DFT results

PBEsol+DMFT predicts that the tetragonal ordered MgZr<sub>0.5</sub>Ti<sub>0.5</sub>(110) surface [P4mm] (4.2 Å film) has a highest long-lived on-site d-electron moment in the paramagnetic (PM) phase of 0.444 Bohr magnetons, a maximum instantaneous local moment of a d shell of 1.768 Bohr magnetons and a quasiparticle mass renormalization of 1.186. PBEsol+DMFT predicts that the tetragonal barium palladium copper antimonide BaPdCuSb<sub>2</sub>(100) surface [P4/nmm] (4.7 Å film) has a highest long-lived on-site d-electron moment in the paramagnetic (PM) phase of 0.021 Bohr magnetons, a maximum instantaneous local moment of a d shell of 0.687 Bohr magnetons and a quasiparticle mass renormalization of 1.009.